Computed values

* amorphous In-Ga-Zn oxide (In:Ga:Zn = 5:1:3), nearest metal to an H on metal at an O vacancy holding one H (charge +1): DFT-r2SCAN (remark: such values missed their lab check, which had only other elements; a learned potential made the glass; some sites aren't minima in HSE06; some sites include a lasting rearrangement of the glass) mean magnitude of the ¹¹⁵In quadrupolar coupling constant C_Q over 6 sites where that atom is In 237 MHz, min abs(C_Q) for ¹¹⁵In over 6 sites where that atom is In 164 MHz, magnitude of the ¹¹⁵In NQCC C_Q, highest of 6 In-occupied sites 282 MHz, 1σ variation over 6 In sites in the unsigned ¹¹⁵In NMR quadrupolar coupling C_Q 46 MHz, size of the quadrupole coupling C_Q of ¹¹⁵In (mean over the 3 sites where it's bonded to 4 O and 1 H) 236 MHz, size of the quadrupole coupling C_Q of ¹¹⁵In (mean over the 3 sites where it's bonded to 5 O and 1 H) 239 MHz
* low-density non-crystalline InGaZnO₄ (mass density 5.53 g/cm³), metal with a share of the trapped electrons at interstitial H (charge -1; with two electrons trapped on metals): LAK on r2SCAN geometries (remark: such values missed their lab check, which had only other elements; a learned potential made the glass; some sites may ionize in a larger cell; some sites aren't minima in HSE06; most sites include a lasting rearrangement of the glass; most sites are probably less stable than at charge +1) mean magnitude of the ¹¹⁵In quadrupolar coupling constant C_Q over the 5 sites coordinated by 5 O 206 MHz
* amorphous oxide with a metal composition of In:Ga:Zn = 4:2:3, nearest metal to an H on metal at an O vacancy holding two H (charge 0): DFT-r2SCAN (remark: such values missed their lab check, which had only other elements; a learned potential made the glass) mean magnitude of the ¹¹⁵In quadrupolar coupling constant C_Q over 8 sites where that atom is In 219 MHz, min abs(C_Q) for ¹¹⁵In over 8 sites where that atom is In 76 MHz, magnitude of the ¹¹⁵In NQCC C_Q, highest of 8 In-occupied sites 305 MHz, 1σ variation over 8 In sites in the unsigned ¹¹⁵In NMR quadrupolar coupling C_Q 80 MHz
* In₂O₃ with an amorphous structure, nearest metal to an H on metal at an O vacancy holding two H (charge 0): HSE06 on r2SCAN geometries (remark: such values missed their lab check, which had only other elements; a learned potential made the glass; some sites aren't minima in HSE06; some sites include a lasting rearrangement of the glass) mean magnitude of the ¹¹⁵In quadrupolar coupling constant C_Q over 8 sites where that atom is In 280 MHz, min abs(C_Q) for ¹¹⁵In over 8 sites where that atom is In 146 MHz, magnitude of the ¹¹⁵In NQCC C_Q, highest of 8 In-occupied sites 489 MHz, 1σ variation over 8 In sites in the unsigned ¹¹⁵In NMR quadrupolar coupling C_Q 102 MHz